Simulation summary

We ran PBEsol on r2SCAN geometries on vacancy-mediated rhenium diffusion in tetragonal niobium trialuminide (space group I4/mmm) (initial configuration Re on Al site plus V(Al), ground-state pair has Re shifted to the Nb site) (remark: the same calculation in r2SCAN missed its lab check; an upper bound) and found that its activation energy of diffusion at a fixed vacancy concentration is 0.71 eV.
We ran RPBE on r2SCAN geometries on vacancy-mediated yttrium diffusion in cubic Mo3Al (space group Pm-3n) (Mo-site substitutional–vacancy pair, vacancy also on the Mo site) (remark: the same calculation in r2SCAN missed its lab check) and found that its activation energy of diffusion at a fixed vacancy concentration is 2.73 eV.
We ran r²SCAN on vacancy-mediated cobalt diffusion in cubic IrAl (space group Pm-3m) (Ir-site substitutional–vacancy pair, vacancy also on the Ir site) (remark: this method missed its lab check; the ideal crystal is unstable in this method; may not be converged with the cell's size; an upper bound) and found that its activation energy of diffusion at a fixed vacancy concentration is 5.06 eV.
We ran r²SCAN on Cr migration by the vacancy mechanism in HfN (space group Fm-3m) (on Hf's site, paired with a vacancy of Hf) (remark: this method missed its lab check) and found that its activation energy of diffusion at a fixed vacancy concentration is 3.53 eV.
We ran r²SCAN on vacancy-mediated lithium diffusion in cubic trinickel silicide (space group Pm-3m) (Ni-site substitutional–vacancy pair, vacancy also on the Ni site) (remark: this method missed its lab check; an upper bound) and found that its activation energy of diffusion at a fixed vacancy concentration is 1.02 eV.
When vacancy-mediated platinum diffusion in hexagonal tungsten carbide (space group P-6m2) (W-site substitutional–vacancy pair, vacancy also on the W site) is calculated with RPBE on r2SCAN geometries (remark: the same calculation in r2SCAN missed its lab check), the activation energy of diffusion at a fixed vacancy concentration is 3.06 eV.
When Li migration by the vacancy mechanism in TaN (space group P-6m2) (on Ta's site, paired with a vacancy of Ta) is calculated with optB86b-vdW on r2SCAN geometries (remark: the same calculation in r2SCAN missed its lab check; a structure wasn't relaxed in its final electronic state), the activation energy of diffusion at a fixed vacancy concentration is 2.15 eV.
When vacancy-mediated titanium diffusion in orthorhombic zirconium disilicide (space group Cmcm) (on Zr's site, paired with a Zr vacancy, axes c < a < b) is calculated with optB86b-vdW on r2SCAN geometries (remark: the same calculation in r2SCAN missed its lab check), the activation energy of diffusion at a fixed vacancy concentration is 4.84 eV.
When vacancy-mediated zirconium diffusion in hexagonal vanadium mononitride (space group P-6m2) (replacing vanadium, with a vanadium-site vacancy as its partner) is calculated with r²SCAN (remark: this method missed its lab check; a structure wasn't relaxed in its final electronic state), the activation energy of diffusion at a fixed vacancy concentration is 1.70 eV.
We ran r²SCAN on vacancy-mediated scandium diffusion in trigonal diniobium nitride (space group P-31m) (Nb-site substitutional–vacancy pair, vacancy also on the Nb site) (remark: this method missed its lab check) and found that its activation energy of diffusion at a fixed vacancy concentration is 3.20 eV.
When vacancy-mediated rhodium diffusion in orthorhombic iridium monosilicide (space group Pnma) (Rh on an Si site next to an Si vacancy, the lowest-energy complex having Rh shifted to Ir's site, axis order b < a < c) is calculated with optB86b-vdW on r2SCAN geometries (remark: the same calculation in r2SCAN missed its lab check; an upper bound), the activation energy of diffusion at a fixed vacancy concentration is 0.30 eV.
When vacancy-mediated chromium diffusion in hexagonal niobium mononitride (space group P-6m2) (Nb-site substitutional–vacancy pair, vacancy also on the Nb site) is calculated with r²SCAN (remark: this method missed its lab check), the activation energy of diffusion at a fixed vacancy concentration is 2.21 eV.